First-principles data

At the ωB97M-V//ωB97X-D3(BJ) level, the gas-phase ion-pair formation e⁻ + Te(OH)(OEt) → Te(OH)⁻ + OEt⁺ (rearranged) + e⁻ (remark: not checked against measurements) shows a thermochemical threshold energy at 0 K of 6.79 eV. According to transition-state theory on optB88-vdW//r²SCAN+rVV10, the reaction [C6H13S]* + Hf(NMe2)4 → NMe2* + [C6H13S]Hf(NMe2)3 (Hf(NMe2)4 = tetrakis(dimethylamido)hafnium) at a full inhibitor layer of hexanethiol (bound by HexSH → C6H13S* + ½ H2; 5.7 per nm²) on clean Ru(0001) surface (1.57 nm² supercell, gas pressure 10 Pa) (remark: not checked against measurements; from a constrained structure, not a true saddle; with estimated vibrations) has a log10 of the rate constant of the reaction from the adsorbed state in s⁻¹ (250 °C) of -64.7. At the r²SCAN-D4//ωB97X-D3(BJ) level, the protolytic elimination of H₂ from SiH(CH₃)₃ + HCl to form SiCl(CH₃)₃ in the gas phase (remark: the same calculation in ωB97M-V missed its lab check on activation energies) shows an activation enthalpy at 298 K (from separated reactants, singlet path) of 106.7 kJ/mol. At the r²SCAN+rVV10 level, H₂O on clean IrO₂(110) (molecular adsorption, coverage 0.83 nm⁻²) (remark: the thin slab distorts) shows a net Bader charge on the adsorbate of 0.13 e and a work function change on adsorption of -0.39 eV. At the HSE06 ΔSCF on r²SCAN+rVV10 geometries level, a C atom (in C5H7O2; bonded to O and 2 C; one of 2 alike) of reacted acetylacetone (enol) (split into C5H7O2 (on Al) and H (on O)) on bare α-Al2O3(0001) (coverage 0.73 per nm²) (remark: other products may be lower; less sure, as electrons probably drifted into a level that the hole pulls down) shows a core-level C 1s binding energy (from the vacuum level of the adsorbate-free surface, calibrated to one measured line) of 292.77 eV. At the r²SCAN level, the N–O complex (N_C–O_C) in 4H-CSi (4H host, defect of charge +1 at the C site having 4 Si atoms 1.89 Å away) (remark: such values missed their lab check) shows an initial-state C 1s binding-energy shift from the perfect crystal (mean over 2 atoms 2.5 Å from the defect's centre) of 0.40 eV, an initial-state C 1s binding-energy shift from the perfect crystal (mean over 2 atoms 3.5 Å from the defect's centre) of 0.70 eV, an initial-state C 1s binding-energy shift from the perfect crystal (one atom 3.7 Å from the defect's centre) of 0.24 eV, an initial-state C 1s binding-energy shift from the perfect crystal (one atom 3.8 Å from the defect's centre) of 0.26 eV, an initial-state C 1s binding-energy shift from the perfect crystal (mean over 2 atoms 4.1 Å from the defect's centre) of 0.53 eV and an initial-state C 1s binding-energy shift from the perfect crystal (one atom 4.4 Å from the defect's centre) of 0.20 eV. According to r²SCAN, a Zn atom (bonded to 4 O; to 3 O without the defect; 2.38 Å from the defect) at interstitial H (charge -1; as a hydroxyl; nearest metals Zn at 2.4 Å, Zn at 2.5 Å, Zn at 2.6 Å, In at 3.1 Å and Ga at 3.3 Å) in low-density a-InGaZnO₄ (ρ = 5.24 g/cm³) (remark: not checked against measurements; a learned potential made the glass; metals trap two of the electrons, and in HSE06 such forms are almost never as stable as charge +1; includes a lasting rearrangement of the glass; without the cell's charged background, about 0.2 eV higher per unit of positive charge; with the core hole its sign may differ) has an initial-state Zn 1s binding-energy shift (relative to its element's mean in the defect-free film) of -0.28 eV and an initial-state Zn 1s binding-energy shift (relative to the same atom without the defect) of -0.73 eV. At the r²SCAN molecular dynamics level, the recoil ejection of SiCl3 from the surface of Si0.5Ge0.5(100)-(2×1), with one H on each dimer atom, then modified (added HCl: 2.4 per nm²) (kick along the outward normal to the group SiCl3 as a whole, which has 1 Si-Ge bond to the surface and whose Si lies 1.08 Å below the highest atom, 1.22 nm² cell at 0 K, one trajectory after a recoil of 3.928 eV) shows a magnetic moment within the SiCl3's atomic spheres (at 22.79 fs) of 0.00 μB, a magnetic moment within the SiCl3's atomic spheres (at 46.99 fs) of 0.00 μB, a magnetic moment within the SiCl3's atomic spheres (at 77.79 fs) of 0.00 μB, a magnetic moment within the SiCl3's atomic spheres (at 119.59 fs) of 0.00 μB and a magnetic moment within the SiCl3's atomic spheres (at 185.59 fs) of 0.45 μB. At the B2GP-PLYP-D3(BJ)//ωB97X-D3(BJ) level, the gas-phase dissociative electron attachment e⁻ + MoCp2Cl → MoCp2 + Cl⁻ (remark: not checked against measurements) shows a thermochemical threshold energy at 0 K of 0.13 eV. According to PBE0-D3(BJ)//ωB97X-D3(BJ), the reaction (CF₃)₂CHOH(g) + e⁻ → CF₃CHCF₃⁻(g) + OH(g) (parent molecule: hexafluoroisopropanol) (remark: not checked against measurements) has a thermochemical threshold energy at 0 K of 1.46 eV. At the r²SCAN+rVV10 level, Rh6 supported on trimethylsilylated α-cristobalite SiO₂(101) with OSiMe3 and OH surface densities of 2.4 and 2.4 nm⁻², respectively (lowest-energy flat-lying configuration) (remark: may include a change of the surface itself; an atom lies within the surface; the flat form isn't level) shows a shortest Rh-Rh distance within the cluster of 2.33 Å, a shortest distance to a surface H atom of 1.90 Å, a net Bader charge on the cluster of 0.16 e, a net Hirshfeld spin moment on the cluster of 5.7 μB and an adhesion energy against the free cluster frozen in this shape (positive if bound) of 2.47 eV. At the optB88-vdW//rev-vdW-DF2 level, Mo(CO)₃(ads) on O-precovered Mo(110) with an O areal density of 11.4 × 10^14 cm⁻² (slab cell with a surface area of 1.75 nm²) (remark: the same calculation in rev-vdW-DF2 missed its lab check on clean surfaces; the layer rearranges into a higher form than its reference, and a lower one may exist; the layer has a lower arrangement that the search missed; the clean surface's cell may differ in width) shows a change in adsorption energy from the clean surface (positive if weaker) of 2.67 eV.